OH-terminated amorphous Al$_2$O$_3$ (7.2 OH nm⁻²), reaction benzotriazole → C6H4N3* + H* (by N-H scission), 1.11 nm² periodic slab, gas held at 10 Pa | transition-state theory on r2SCAN+rVV10 (remark: this method missed its lab check on sticking probabilities; a higher saddle may lie on the way; includes a surface proton's move; one patch of a glass that a learned potential made; other bonds change too; the product can fall back, so it assumes a further step that takes 1 s; the slab has a lower form; with estimated vibrations) | log10(r$_{net}$ / s⁻¹) per site at 150 °C, competing reactions neglected -5.6 | log10(r$_{net}$ / s⁻¹) per site at 250 °C, competing reactions neglected -5.0 | log10(r$_{net}$ / s⁻¹) per site at 350 °C, competing reactions neglected -6.4 | log10(r$_{net}$ / s⁻¹) per site at 450 °C, competing reactions neglected -7.6
OH-terminated amorphous Ta$_2$O$_5$ (4.7 OH nm⁻²), reaction C4H12NOSi* + H2O → C4H13NOSi + OH* at a full inhibitor layer of bis(dimethylamino)dimethylsilane (bound by SiMe2(NMe2)2 + H* → SiC4H12N* + C2H7N; 3.1 per nm²), 1.27 nm² periodic slab, gas held at 10 Pa | transition-state theory on r2SCAN+rVV10 (remark: this method missed its lab check on layers' densities and losses; a lower path may exist; one patch of a glass that a learned potential made; the loss may only thin the layer; the products lie above the transition state; the slab has a lower form) | log10(r$_{net}$ / s⁻¹) per site at 150 °C, competing reactions neglected -5.6 | log10(r$_{net}$ / s⁻¹) per site at 250 °C, competing reactions neglected -3.1 | log10(r$_{net}$ / s⁻¹) per site at 350 °C, competing reactions neglected -1.6 | log10(r$_{net}$ / s⁻¹) per site at 450 °C, competing reactions neglected -0.7
bare Cu(111), reaction HexSH → C6H13S* + H* (by S-H scission; HexSH = hexanethiol), 0.88 nm² cell, gas at 10 Pa | transition-state theory on r2SCAN+rVV10 (remark: this method missed its lab check on sticking probabilities; assumes that the H is carried off; crowded by its periodic images) | log10(r$_{net}$ / s⁻¹) per site at 150 °C, competing reactions neglected 4.4 | log10(r$_{net}$ / s⁻¹) per site at 250 °C, competing reactions neglected 4.3 | log10(r$_{net}$ / s⁻¹) per site at 350 °C, competing reactions neglected 4.3 | log10(r$_{net}$ / s⁻¹) per site at 450 °C, competing reactions neglected 4.3
OH-terminated amorphous TiO$_2$ (4.1 OH nm⁻²), reaction BuPO3H2* → BuPO3H2 at a full inhibitor layer of butylphosphonic acid (bound by BuPO3H2 + OH* → PC4H10O3* + H2O; 3.4 per nm²), 1.46 nm² supercell | transition-state theory on ωB97M-V//r2SCAN+rVV10 (remark: r2SCAN+rVV10 missed its lab check on layers' densities and losses; from a constrained structure, not a true saddle; one patch of a glass that a learned potential made; the loss may only thin the layer; with estimated vibrations) | log10(r$_{net}$ / s⁻¹) per site at 150 °C, competing reactions neglected -12.1 | log10(r$_{net}$ / s⁻¹) per site at 250 °C, competing reactions neglected -5.8 | log10(r$_{net}$ / s⁻¹) per site at 350 °C, competing reactions neglected -1.5 | log10(r$_{net}$ / s⁻¹) per site at 450 °C, competing reactions neglected 1.6
β-phase Si$_3$N$_4$(0001) covered by 6.0 OH and 6.0 NH per nm², reaction N-H* + Hf(NMe2)4 → N-Hf(NMe2)3* + HNMe2 (Hf(NMe2)4 = tetrakis(dimethylamido)hafnium) at a full inhibitor layer of bis(dimethylamino)dimethylsilane (bound by SiMe2(NMe2)2 + H* → SiC4H12N* + C2H7N; 2.0 per nm²), 1.50 nm² periodic slab, gas held at 10 Pa | transition-state theory on r2SCAN+rVV10 (remark: not checked against measurements; a surface atom is drawn up, over an unknown barrier; from a constrained structure, not a true saddle; other bonds change too; the final products' energy is unknown; the slab has a lower form; with estimated vibrations) | log10(r$_{net}$ / s⁻¹) per site at 150 °C, competing reactions neglected -55.7 | log10(r$_{net}$ / s⁻¹) per site at 250 °C, competing reactions neglected -45.6 | log10(r$_{net}$ / s⁻¹) per site at 350 °C, competing reactions neglected -38.7
bare NiAl(110), reaction Hf(NMe2)4 → C8H23HfN4* + H* (by C-H scission; Hf(NMe2)4 = tetrakis(dimethylamido)hafnium) at a full inhibitor layer of aniline (bound by aniline → C6H6N* + ½ H2; 4.3 per nm²), less one molecule per cell,, 0.92 nm² cell, gas at 10 Pa | transition-state theory on r2SCAN+rVV10 (remark: not checked against measurements; a product has no bond to the surface, and might desorb; assumes that the H is carried off; crowded by its periodic images; with estimated vibrations) | log10(r$_{net}$ / s⁻¹) per site at 150 °C, competing reactions neglected -13.6 | log10(r$_{net}$ / s⁻¹) per site at 250 °C, competing reactions neglected -12.3 | log10(r$_{net}$ / s⁻¹) per site at 350 °C, competing reactions neglected -11.4
bare Ru(0001), reaction SiH(NMe2)3 → Si(NMe2)3* + H* (SiH(NMe2)3 = tris(dimethylamino)silane), 1.01 nm² cell, gas at 10 Pa | transition-state theory on rev-vdW-DF2//r2SCAN+rVV10 (remark: this method missed its lab check on sticking probabilities; an upper limit; no saddle was found) | log10(r$_{net}$ / s⁻¹) per site at 150 °C, competing reactions neglected 4.3 | log10(r$_{net}$ / s⁻¹) per site at 250 °C, competing reactions neglected 4.3 | log10(r$_{net}$ / s⁻¹) per site at 350 °C, competing reactions neglected 4.2 | log10(r$_{net}$ / s⁻¹) per site at 450 °C, competing reactions neglected 4.2
W(110) (clean surface), reaction HfCl4 → HfCl3* + Cl* at a full inhibitor layer of hexanethiol (bound by HexSH → C6H13S* + ½ H2; 6.1 per nm²), 1.48 nm² periodic slab, gas held at 10 Pa | transition-state theory on optB88-vdW//r2SCAN+rVV10 (remark: not checked against measurements; a higher saddle may lie on the way; from a constrained structure, not a true saddle; the inhibitors move aside, over an unknown barrier; the product can fall back, so it assumes a further step that takes 1 s; the top may be a constrained point on the way into the layer; with estimated vibrations) | log10(r$_{net}$ / s⁻¹) per site at 150 °C, competing reactions neglected -32.0 | log10(r$_{net}$ / s⁻¹) per site at 250 °C, competing reactions neglected -28.5 | log10(r$_{net}$ / s⁻¹) per site at 350 °C, competing reactions neglected -26.2
OH-terminated amorphous InGaZnO$_4$ (6.9 OH nm⁻²), reaction O-H* + Hf(NMe2)4 → O-Hf(NMe2)3* + HNMe2 (Hf(NMe2)4 = tetrakis(dimethylamido)hafnium) at a full inhibitor layer of (dimethylamino)trimethylsilane (bound by SiMe3(NMe2) + H* → SiC3H9* + C2H7N; 3.4 per nm²), 1.16 nm² periodic slab, gas held at 10 Pa | transition-state theory on HSE06-D3(BJ)//r2SCAN+rVV10 (remark: not checked against measurements; a surface atom is drawn up, over an unknown barrier; an unconfirmed saddle; one patch of a glass that a learned potential made; the slab has a lower form; with estimated vibrations) | log10(r$_{net}$ / s⁻¹) per site at 150 °C, competing reactions neglected -29.9 | log10(r$_{net}$ / s⁻¹) per site at 250 °C, competing reactions neglected -25.3 | log10(r$_{net}$ / s⁻¹) per site at 350 °C, competing reactions neglected -22.1
OH-terminated amorphous SiO$_2$ (4.1 OH nm⁻²), reaction O-[C5H13O2Si]* + Hf(NMe2)4 → O-Hf(NMe2)3* + [C5H13O2Si]NMe2 (Hf(NMe2)4 = tetrakis(dimethylamido)hafnium) at a full inhibitor layer of trimethoxy(propyl)silane (bound by Si(nPr)(OMe)3 + H* → SiC5H13O2* + CH4O; 2.8 per nm²), less one molecule per cell,, 1.45 nm² periodic slab, gas held at 10 Pa | transition-state theory on r2SCAN+rVV10 (remark: not checked against measurements; an unconfirmed saddle; one patch of a glass that a learned potential made; the slab has a lower form; with estimated vibrations) | log10(r$_{net}$ / s⁻¹) per site at 150 °C, competing reactions neglected -19.2 | log10(r$_{net}$ / s⁻¹) per site at 250 °C, competing reactions neglected -16.4 | log10(r$_{net}$ / s⁻¹) per site at 350 °C, competing reactions neglected -14.4
bare Co(0001), reaction MoCl5 → MoCl4* + Cl* at a full inhibitor layer of 3-hexyne (bound by hexyne → C6H9* + ½ H2; 3.4 per nm²), 1.47 nm² cell, gas at 10 Pa | transition-state theory on optB88-vdW//r2SCAN+rVV10 (remark: not checked against measurements; a product has no bond to the surface, and might desorb; each molecule is taken to wait as the bound ion; from a constrained structure, not a true saddle; the adsorbed precursor is ionized, so this holds only at about one per cell; the product can fall back, so it assumes a further step that takes 1 s; with estimated vibrations) | log10(r$_{net}$ / s⁻¹) per site at 250 °C, competing reactions neglected -0.9 | log10(r$_{net}$ / s⁻¹) per site at 400 °C, competing reactions neglected -2.6 | log10(r$_{net}$ / s⁻¹) per site at 550 °C, competing reactions neglected -4.7
Mo(110) (clean surface), reaction [C8H17S]* + MoCl5 → Cl* + [C8H17S]MoCl4* at a full inhibitor layer of 1-octanethiol (bound by OctSH → C8H17S* + ½ H2; 5.9 per nm²), 1.54 nm² periodic slab, gas held at 10 Pa | transition-state theory on rev-vdW-DF2//r2SCAN+rVV10 (remark: not checked against measurements; from a constrained structure, not a true saddle; its electronic state is in doubt; the adsorbed precursor is ionized, so this holds only at about one per cell; the top may be a constrained point on the way into the layer; with estimated vibrations) | log10(r$_{net}$ / s⁻¹) per site at 250 °C, competing reactions neglected -23.0 | log10(r$_{net}$ / s⁻¹) per site at 400 °C, competing reactions neglected -18.0 | log10(r$_{net}$ / s⁻¹) per site at 550 °C, competing reactions neglected -14.8